At the r2SCAN+rVV10 level, the reaction P-O + H2 → P-H + H-O of one molecule with one P-O bond in borophosphosilicate glass with three B and two P to 14 Si (modelled as Si28B6P4O75) (at one 1.56 Å bond picked as typical, with the attacked P bonded to 4 O, and the leaving O to 1 P and 1 Si at an angle of 147° to the bond, in the product) (remark: the glass is a bond-switching model) shows a Bader charge on P at the site of attack of 3.50 e, an AIM charge on the departing oxygen atom of -1.53 e, a Bader charge of the molecule-derived attacking H of -0.48 e and a QTAIM charge of the transferred H atom of 0.70 e.
At the r2SCAN+rVV10 level, the reaction P=O + H2O → P(OH)-OH of one molecule with one P=O bond in phosphosilicate glass (P/Si molar ratio 0.125, simulated as Si32P4O74) (at one 1.45 Å bond picked as typical, with the attacked P bonded to O at 1.45, O at 1.55, O at 1.55 and O at 1.59 Å, and the double bond's O to 1 P, at the transition state) (remark: the glass is a bond-switching model) shows a Bader charge on P at the site of attack of 3.75 e, a Bader charge on the O atom of the double bond of -1.44 e, a Bader charge on the O atom of the molecule of -1.27 e and a QTAIM charge of the transferred H atom of 0.65 e.